Computed values

SnPb₃S₄ (C2/c) / PET-MAD-S 1.6 (machine-learned potential) / ΔE relative to the C2/m ordered structure (42% unlike pairs) -0.633 meV atom⁻¹